Q: What does r2SCAN give for trigonal Ti3N2 in P-3m1, No. 164?
A: The mean Bader charge (Ti) is 1.26 e and the mean Bader charge (N) is -1.89 e.

Q: What does r2SCAN give for Ba2Au4Zn3Ge in P-4m2 (remark: metallic, and in good metals electrons carry most of the heat)?
A: The bulk over shear modulus is 3.54, the longitudinal sound speed is 3.11 km/s, the transverse sound speed is 1.41 km/s, the mean sound speed is 1.59 km/s, the Debye temperature is 167 K and the minimum lattice thermal conductivity is 0.41 W/(m K).

Q: What does r2SCAN give for Ag7PS6 in P213?
A: The mean Bader basin volume (Ag) is 19.6 Å³, the mean Bader basin volume (P) is 10.5 Å³ and the mean Bader basin volume (S) is 22.7 Å³.

Q: What does r²SCAN+U give for monoclinic Fe2ZnF6 in P21/c, No. 14?
A: The volume is 13 Å³ per atom.

Task: estimate the HSE06 result for tetragonal CuKAsO4 in I-4, No. 82.
Answer: calculated least direct gap 3.76 eV

Q: What does r2SCAN give for cubic PuScRa2O6 in Fm-3m, No. 225?
A: The energy above hull is 0.0 meV/atom, the cohesive energy is 6.03 eV/atom, the density is 8.88 g/cm³ and the formation energy with spin-orbit coupling is -3.348 eV/atom.

Task: estimate the r2SCAN result for hexagonal LaCsO2 in P63/mmc, No. 194.
Answer: mean electron mass 0.57 electron masses

Q: What does r²SCAN+U give for triclinic VSrF6 in P-1, No. 2?
A: The elastic constant (C44) is 31.1 GPa, the elastic constant (C55) is 32.3 GPa, the elastic constant (C66) is 24.9 GPa, the elastic constant (C14) is 3.4 GPa, the elastic constant (C15) is -2.3 GPa and the elastic constant (C16) is -1.7 GPa.